- Fe2Rh5Cu (space group I4/mmm): DFT-r2SCAN mean Bader charge (Fe) 0.75 e, mean Bader charge (Rh) -0.32 e, mean Bader charge (Cu) 0.11 e
- Y4AlSe3 (space group Cmmm, #65): r2SCAN+rVV10 mean Bader charge (Y) 1.64 e, mean Bader charge (Al) -1.86 e, mean Bader charge (Se) -1.56 e
- CaLaPt2P2 (space group P-3m1, #164): DFT-r2SCAN mean Bader charge (Ca) 1.47 e, mean Bader charge (La) 1.71 e, mean Bader charge (Pt) -0.92 e, mean Bader charge (P) -0.67 e
- Rb2AuVS4 (space group Fddd): r2SCAN+rVV10 mean Bader charge (Rb) 0.84 e, mean Bader charge (Au) 0.04 e, mean Bader charge (V) 1.57 e, mean Bader charge (S) -0.82 e
- RbMnCrF6 (space group P312, #149): r2SCAN+U mean Bader charge (Rb) 0.94 e, mean Bader charge (Mn) 1.65 e, mean Bader charge (Cr) 2.05 e, mean Bader charge (F) -0.77 e
- C12H26Br2N2O2 (space group P-1, #2): r2SCAN+rVV10 mean Bader charge (C) 0.19 e, mean Bader charge (H) 0.15 e, mean Bader charge (O) -1.19 e, mean Bader charge (N) -1.12 e, mean Bader charge (Br) -0.73 e
- Na2TiSi4O11·2H2O (space group P4212, #90): DFT-r2SCAN mean Bader charge (Na) 0.90 e, mean Bader charge (Ti) 2.33 e, mean Bader charge (H) 0.62 e, mean Bader charge (Si) 3.36 e, mean Bader charge (O) -1.54 e
- FeSnSbO6 (space group P42nm, #102): r2SCAN+U mean Bader charge (Fe) 2.00 e, mean Bader charge (Sn) 2.62 e, mean Bader charge (Sb) 3.10 e, mean Bader charge (O) -1.29 e
- Mg8Ga2Al (space group Immm): DFT-r2SCAN mean Bader charge (Mg) 1.36 e, mean Bader charge (Ga) -3.38 e, mean Bader charge (Al) -4.14 e
- CeAc2NiO6 (space group C2/m): r2SCAN+U mean Bader charge (Ce) 2.25 e, mean Bader charge (Ni) 1.32 e, mean Bader charge (Ac) 2.26 e, mean Bader charge (O) -1.35 e
- RbAgPdCl6 (space group P312, #149): r2SCAN+rVV10 mean Bader charge (Rb) 0.89 e, mean Bader charge (Ag) 0.66 e, mean Bader charge (Pd) 1.06 e, mean Bader charge (Cl) -0.43 e
- Ba6SbI3Br2 (space group C2/m, #12): r2SCAN+rVV10 mean Bader charge (Ba) 1.19 e, mean Bader charge (Sb) -2.05 e, mean Bader charge (I) -1.02 e, mean Bader charge (Br) -1.02 e
- Ba4GdPt3O12 (space group C2/m, #12): DFT-r2SCAN mean Bader charge (Ba) 1.62 e, mean Bader charge (Gd) 2.11 e, mean Bader charge (Pt) 1.58 e, mean Bader charge (O) -1.11 e
- Mg6IrAg3 (space group P21/m, #11): DFT-r2SCAN mean Bader charge (Mg) 1.51 e, mean Bader charge (Ir) -3.67 e, mean Bader charge (Ag) -1.80 e
- YbRu2P2 (space group I4/mmm): DFT-r2SCAN mean Bader charge (Yb) 1.48 e, mean Bader charge (Ru) -0.27 e, mean Bader charge (P) -0.47 e
- V2RhC (space group P63/mmc, #194): DFT-r2SCAN mean Bader charge (V) 1.32 e, mean Bader charge (Rh) -0.89 e, mean Bader charge (C) -1.75 e
- Mg2NbGa4 (space group I4/mmm, #139): DFT-r2SCAN mean Bader charge (Mg) 1.54 e, mean Bader charge (Nb) 0.18 e, mean Bader charge (Ga) -0.82 e
- PuIr3B2 (space group P6/mmm, #191): DFT-r2SCAN mean Bader charge (Pu) 1.30 e, mean Bader charge (Ir) -0.49 e, mean Bader charge (B) 0.08 e
- Pr3MoO7 (space group P212121): r2SCAN+U mean Bader charge (Pr) 2.22 e, mean Bader charge (Mo) 2.64 e, mean Bader charge (O) -1.33 e
- Ag9Au4Zn11 (space group Cmmm): DFT-r2SCAN mean Bader charge (Ag) -0.18 e, mean Bader charge (Au) -0.65 e, mean Bader charge (Zn) 0.38 e
- V2MnB2 (space group Immm): DFT-r2SCAN mean Bader charge (V) 1.11 e, mean Bader charge (Mn) 0.00 e, mean Bader charge (B) -1.11 e
- AmSi2O2N2 (space group P1, #1): DFT-r2SCAN mean Bader charge (Am) 1.58 e, mean Bader charge (Si) 3.23 e, mean Bader charge (O) -1.60 e, mean Bader charge (N) -2.42 e
- CoPd2Pt8 (space group C2/m, #12): DFT-r2SCAN mean Bader charge (Co) 0.80 e, mean Bader charge (Pd) 0.12 e, mean Bader charge (Pt) -0.13 e
- Rb3SnBiSb2 (space group Cm, #8): r2SCAN+rVV10 mean Bader charge (Rb) 0.72 e, mean Bader charge (Sn) -0.11 e, mean Bader charge (Bi) -0.94 e, mean Bader charge (Sb) -0.56 e
- BaMn(CO3)F2 (space group P63/m, #176): r2SCAN+U mean Bader charge (Ba) 1.73 e, mean Bader charge (Mn) 1.58 e, mean Bader charge (C) 2.38 e, mean Bader charge (O) -1.34 e, mean Bader charge (F) -0.84 e
- Zr3RhPt2Zn2Al (space group Amm2): DFT-r2SCAN mean Bader charge (Zr) 1.72 e, mean Bader charge (Rh) -1.99 e, mean Bader charge (Pt) -2.28 e, mean Bader charge (Zn) -0.08 e, mean Bader charge (Al) 1.57 e
- Ti2V2Ni (space group I4/mmm): DFT-r2SCAN mean Bader charge (Ti) 1.01 e, mean Bader charge (V) -0.28 e, mean Bader charge (Ni) -1.47 e
- Sr2Pd3CuGa4 (space group P-4m2): DFT-r2SCAN mean Bader charge (Sr) 1.41 e, mean Bader charge (Pd) -0.98 e, mean Bader charge (Cu) -0.36 e, mean Bader charge (Ga) 0.12 e
- ordered NiRhAs0.5P0.5 (space group P4mm, #99): DFT-r2SCAN mean Bader charge (Ni) 0.14 e, mean Bader charge (Rh) -0.01 e, mean Bader charge (As) -0.08 e, mean Bader charge (P) -0.18 e
- Na3Li2AgCl6 (space group C2/m): DFT-r2SCAN mean Bader charge (Na) 0.88 e, mean Bader charge (Li) 0.92 e, mean Bader charge (Ag) 0.61 e, mean Bader charge (Cl) -0.85 e
- Ca4P6N12S (space group I-43m, #217): DFT-r2SCAN mean Bader charge (Ca) 1.56 e, mean Bader charge (P) 3.68 e, mean Bader charge (N) -2.24 e, mean Bader charge (S) -1.51 e
- Sc3NiIn (space group P63/mmc, #194): DFT-r2SCAN mean Bader charge (Sc) 1.34 e, mean Bader charge (Ni) -1.76 e, mean Bader charge (In) -2.26 e